CoGaAl2O6 in Cm was studied in r2SCAN, where its mean atomic volume equals 9.6 A^3/atom. Within r2SCAN, Ca3MgSnTe5 in P3m1 is found to have a mean atomic volume of 31.4 A^3/atom. LuV31C31H in I4mm was studied in r2SCAN, where its mean atomic volume equals 9.0 A^3/atom. Within r2SCAN, TiNiRh2 in P6_3/mmc is found to have a mean atomic volume of 13.2 A^3/atom. Within r²SCAN+U, RhTiVO6 in P42nm is found to have a mean atomic volume of 10.2 A^3/atom. NbSbO5 in Cc was studied in PBEsol, where its mean atomic volume equals 11.8 A^3/atom. Within HSE06, ScInTiO5 in Pnma is found to have a mean atomic volume of 11.6 A^3/atom. Within r2SCAN, V4CoNi3Cu4 in P-1 is found to have a mean atomic volume of 11.7 A^3/atom.